Computed values

r2SCAN run on Ge4Nb5 (space group Pnma) finished: total magnetic moment per atom = 0.00 Bohr magnetons per atom
r2SCANh run on C8Mg15Sr (space group F-43m) finished: total magnetic moment per atom = 0.00 Bohr magnetons per atom
r2SCAN run on Ge2NiSr (space group Cmcm) finished: total magnetic moment per atom = 0.00 Bohr magnetons per atom
r2SCAN run on Ca4Bi2O (space group I4/mmm) finished: total magnetic moment per atom = 0.00 Bohr magnetons per atom
r2SCAN run on Co2GeMn (space group P4/mmm) finished: total magnetic moment per atom = 1.25 Bohr magnetons per atom [measured: Co2GeMn (phase not stated): saturation moment per atom = 1.25 μB (5 K, SQUID magnetometry)]
HSEsol run on Sr8Hg7ZnS16 (space group P-1) finished: total magnetic moment per atom = 0.00 Bohr magnetons per atom
r2SCAN+U+rVV10 run on Cr3O8P2 (space group P21/c) finished: total magnetic moment per atom = 0.00 Bohr magnetons per atom
r2SCAN run on θ-TaN (space group P-6m2) finished: total magnetic moment per atom = 0.00 Bohr magnetons per atom